DFT results

Formula	Symmetry	Theory	Enthalpy of formation [eV atom⁻¹]	experimental value
Ca9Cu7Ag2	Pmmm	DFT (r2SCAN)	-0.09	-
Cs2TlVF6	Fm-3m	DFT (PBE)	-2.67	-
triclinic CuSi(OH)<sub>6</sub>	P1	r²SCAN+rVV10	-1.40	-
tetragonal EuPb	P4/mmm	r²SCAN+rVV10	-0.73	-
hexagonal Cs<sub>2</sub>NiSnCl<sub>6</sub>	P-6m2	r²SCAN+rVV10	-1.68	-
TlAuSe2	P4/mbm	HSEsol	-0.21	-
monoclinic K<sub>2</sub>Al<sub>2</sub>As<sub>2</sub>O<sub>7</sub>	Cm	r²SCAN+rVV10	-2.32	-
monoclinic LiB<sub>3</sub>O<sub>5</sub>	P2<sub>1</sub>	DFT (r2SCAN)	-2.51	LiB3O5 (orthorhombic, Pna21): formation enthalpy -2335.9 kJ/mol (298 K)